Simulation summary

Calculations on Cu vacancy in Cu3Al (Pmmn) (with the a axis shorter than b) with r²SCAN + transition-state theory with r²SCAN vibrations (remark: this method missed its lab check on diffusion in compounds) yield a log10 of the defect's own diffusion coefficient in cm²/s at 300 °C (along c) of -9.7.

Calculations on substitutional W on the Si sublattice paired with a single Si vacancy in pentatungsten trisilicide (W5Si3) (I4/mcm) with r²SCAN + transition-state theory with r²SCAN vibrations (remark: this method missed its lab check on diffusion in compounds; a lower path may exist) yield a log10 of the defect's own diffusion coefficient in cm²/s at 300 °C (in the basal plane) of -47.2.

Calculations on paired Ru and Al vacancies in ruthenium aluminide (RuAl) (Pm-3m) with r²SCAN + transition-state theory with r²SCAN vibrations (remark: this method missed its lab check on diffusion in compounds; its lowest form is 2 × Ru vacancy plus Ru on Al's site; a lower path may exist; uses lower magnetic states in which it wasn't relaxed; an unusually large prefactor, for which the harmonic approximation is untested) yield a log10 of the defect's own diffusion coefficient in cm²/s at 300 °C of -22.7.

With PBEsol + transition-state theory with r²SCAN vibrations, we obtain for the Si self-interstitial in titanium disilicide (TiSi2) (Cmcm) (remark: the same calculation in r2SCAN missed its lab check on diffusion in compounds) a log10 of the defect's own diffusion coefficient in cm²/s at 300 °C (along c) of -10.5.

With PBEsol + transition-state theory with r²SCAN vibrations, we obtain for the Al vacancy on the Al-terminated (210) surface of CsCl-type RhAl (bulk-truncated surface, most stable termination) (remark: the same calculation in r2SCAN missed its lab check on pure metals' adatoms) a log10 of the defect's own diffusion coefficient in cm²/s at 300 °C (across [001]) of -20.4, a log10 of the surface mass-transport diffusivity δD in cm³/s at 100 °C (across [001], stoichiometric crystal) of -44.1, a log10 of the surface mass-transport diffusivity δD in cm³/s at 300 °C (across [001], stoichiometric crystal) of -31.6 and a log10 of the surface mass-transport diffusivity δD in cm³/s at 400 °C (across [001], stoichiometric crystal) of -28.2.

With r²SCAN + transition-state theory with r²SCAN vibrations, we obtain for a Mo monovacancy in Al-Mo compound Al8Mo3 (C2/m) (lattice parameter β = 101 deg) (remark: this method missed its lab check on diffusion in compounds; a lower path may exist; uses lower magnetic states in which it wasn't relaxed) a log10 of the defect's own diffusion coefficient in cm²/s at 300 °C (along c) of -38.4.

With r²SCAN + transition-state theory with r²SCAN vibrations, we obtain for Al on Os's site paired with one Os vacancy in Os2Al3 (I4/mmm) (remark: this method missed its lab check on diffusion in compounds; uses lower magnetic states in which it wasn't relaxed) a log10 of the defect's own diffusion coefficient in cm²/s at 300 °C (in the basal plane) of -24.6.

Calculations on V_Si on the Si/Zr-terminated (001) surface of CrB-type ZrSi (bulk-truncated surface) with r²SCAN + transition-state theory with r²SCAN vibrations (remark: this method missed its lab check on pure metals' adatoms; may depend on the cell's size; uses lower magnetic states in which it wasn't relaxed; this ideal face wouldn't be stable in equilibrium) yield a log10 of the defect's own diffusion coefficient in cm²/s at 300 °C (across [100]) of -25.8, a log10 of the surface mass-transport diffusivity δD in cm³/s at 100 °C (across [100], stoichiometric crystal) of -70.1, a log10 of the surface mass-transport diffusivity δD in cm³/s at 300 °C (across [100], stoichiometric crystal) of -48.3 and a log10 of the surface mass-transport diffusivity δD in cm³/s at 400 °C (across [100], stoichiometric crystal) of -42.3.

With r²SCAN + transition-state theory with r²SCAN vibrations, we obtain for the Mo vacancy on Al/Mo-terminated A15 Mo3Al(100) (bulk-truncated surface, most stable termination) (remark: this method missed its lab check on pure metals' adatoms; a lower path may exist; may include the magnetism of the slab's underside; uses lower magnetic states in which it wasn't relaxed; this ideal face wouldn't be stable in equilibrium) a log10 of the defect's own diffusion coefficient in cm²/s at 300 °C (along the faster of two perpendicular surface axes) of -13.8, a log10 of the surface mass-transport diffusivity δD in cm³/s at 100 °C (along the faster of two perpendicular surface axes, stoichiometric crystal) of -42.5, a log10 of the surface mass-transport diffusivity δD in cm³/s at 300 °C (along the faster of two perpendicular surface axes, stoichiometric crystal) of -30.8 and a log10 of the surface mass-transport diffusivity δD in cm³/s at 400 °C (along the faster of two perpendicular surface axes, stoichiometric crystal) of -27.5.

Calculations on an Al monovacancy in Au-Al compound AuAl (P21/m) (lattice parameter β = 92 deg) with r²SCAN + transition-state theory with r²SCAN vibrations (remark: this method missed its lab check on diffusion in compounds; the path runs obliquely to this direction) yield a log10 of the defect's own diffusion coefficient in cm²/s at 300 °C (across (001)) of -9.0.

With r²SCAN + transition-state theory with r²SCAN vibrations, we obtain for interstitial Ti in Ti5Si3 (P63/mcm) (remark: this method missed its lab check on diffusion in compounds; its lowest form is Ti on Si's site plus Si interstitial; uses lower magnetic states in which it wasn't relaxed) a log10 of the defect's own diffusion coefficient in cm²/s at 300 °C (along c) of -7.2.

Calculations on Hf vacancy in HfSi (Pnma) with PBEsol + transition-state theory with r²SCAN vibrations (remark: the same calculation in r2SCAN missed its lab check on diffusion in compounds) yield a log10 of the defect's own diffusion coefficient in cm²/s at 300 °C (along b) of -31.3.

With RPBE + transition-state theory with r²SCAN vibrations, we obtain for the Si vacancy on the Si-terminated (112) surface of ThSi2-type LaSi2 (bulk-truncated surface, most stable termination) (remark: the same calculation in r2SCAN missed its lab check on pure metals' adatoms; a lower path may exist; this ideal face wouldn't be stable in equilibrium) a log10 of the defect's own diffusion coefficient in cm²/s at 300 °C (along [-110]) of -27.9, a log10 of the surface mass-transport diffusivity δD in cm³/s at 100 °C (along [-110], stoichiometric crystal) of -62.0, a log10 of the surface mass-transport diffusivity δD in cm³/s at 300 °C (along [-110], stoichiometric crystal) of -43.4 and a log10 of the surface mass-transport diffusivity δD in cm³/s at 400 °C (along [-110], stoichiometric crystal) of -38.2.

With r²SCAN + transition-state theory with r²SCAN vibrations, we obtain for a single tantalum atom adsorbed on the Si/Ta-terminated (110) face of Ta2Si in the CuAl2 structure (bulk-truncated surface, most stable termination) (remark: this method missed its lab check on pure metals' adatoms; its lowest form is Ta on Si's site plus Si adatom; this ideal face wouldn't be stable in equilibrium) a log10 of the defect's own diffusion coefficient in cm²/s at 300 °C (along [001]) of -21.4, a log10 of the surface mass-transport diffusivity δD in cm³/s at 100 °C (along [001], stoichiometric crystal) of -59.1, a log10 of the surface mass-transport diffusivity δD in cm³/s at 300 °C (along [001], stoichiometric crystal) of -41.8 and a log10 of the surface mass-transport diffusivity δD in cm³/s at 400 °C (along [001], stoichiometric crystal) of -37.0.

Calculations on substitutional Ni on the Al sublattice paired with a single Al vacancy in Al-Ni compound Al3Ni (Pnma) with RPBE + transition-state theory with r²SCAN vibrations (remark: the same calculation in r2SCAN missed its lab check on diffusion in compounds; its lowest form is Ni vacancy plus 2 × Ni on Al's site; a lower path may exist) yield a log10 of the defect's own diffusion coefficient in cm²/s at 300 °C (along c) of -11.6.

With PBEsol + transition-state theory with r²SCAN vibrations, we obtain for the Cu adatom on Al-terminated C2/m CuAl(11-1) (top atoms shifted to the lowest form found in the cut's own cell, cell with β = 125°) (remark: the same calculation in r2SCAN missed its lab check on pure metals' adatoms; another, rearranged cut of this plane is lower; this form of the face wouldn't be stable in equilibrium) a log10 of the defect's own diffusion coefficient in cm²/s at 300 °C (across [1-10]) of -11.8, a log10 of the surface mass-transport diffusivity δD in cm³/s at 100 °C (across [1-10], stoichiometric crystal) of -31.0, a log10 of the surface mass-transport diffusivity δD in cm³/s at 300 °C (across [1-10], stoichiometric crystal) of -23.6 and a log10 of the surface mass-transport diffusivity δD in cm³/s at 400 °C (across [1-10], stoichiometric crystal) of -21.6.